Computed values

When Hg2AsI (R3m) is calculated with DFT-LDA, the lowest zone-center optical phonon frequency (negative if imaginary) is 23.38 cm-1.